DFT results

| Formula | Method | Remark | Base-10 logarithm of the per-site reverse rate constant in s⁻¹ at 300 °C and unit coverages |
|---|---|---|---|
| cleavage of CH$_{2}$C* into CH$_{2}$* and a carbon adatom on the Si/Ti-terminated (131) facet of C54-phase TiSi$_{2}$ (axis convention a < b < c) | harmonic transition-state theory on RPBE//rev-vdW-DF2 | the surface itself rearranges | 2.6 |
| CH$_{2}$OH(a) → CH$_{2}$(a) + OH(a) at the Si-terminated TaSi$_{2}$(10$\bar{1}$2) surface | harmonic transition-state theory on r2SCAN+rVV10//rev-vdW-DF2 | the same calculation in rev-vdW-DF2 missed its lab check on barriers; the surface itself rearranges | -5.8 |